Simulation summary

4H-SiC(000-1) covered by Y5Sn3
functional: r2SCAN with HSE06 band edges
remark: this method failed its lab check
Schottky barrier height for electrons: 1.68 eV
Schottky barrier height for holes: 1.46 eV